DFT results

- BeCO₃ in No. 174: DFT-HSE06 E_f -1.9 eV atom⁻¹ [observed: BeCO3 (phase not stated): formation enthalpy = -1025.1 kJ/mol (298.15 K)]
- Cs5MnO4 in P-1: DFT-r2SCAN cell volume per atom 27 A^3/atom
- LiAlO2 in P4/nmm: DFT-r2SCAN bulk modulus B 151 GPa
- MgMn₂As₂ in No. 164: r2SCAN+rVV10 max. atomic moment 3.97 μ_B, saturation magnetization 0.00 T, energy of the lowest non-ferromagnetic order relative to the ferromagnetic state -355 meV per magnetic atom
- YPt₂In in No. 194: DFT-r2SCAN crystal density 12.22 g/cm³, energy relative to competing phases -26 meV atom⁻¹, cohesive energy Ec 5.54 eV atom⁻¹, density of states at the Fermi energy 0.56 per eV per atom
- ReGaSi in No. 107: DFT-r2SCAN cell volume per atom 14 A^3/atom
- K6Tl2Pb7 in P1: DFT-r2SCAN crystal density 5.31 g/cm³, energy relative to competing phases 31 meV atom⁻¹, cohesive energy Ec 2.20 eV atom⁻¹
- Zr₃Te₂S₄ in No. 156: r2SCAN+rVV10 crystal density 4.75 g/cm³, energy relative to competing phases 14 meV atom⁻¹, cohesive energy Ec 5.45 eV atom⁻¹, density of states at the Fermi energy 0.12 per eV per atom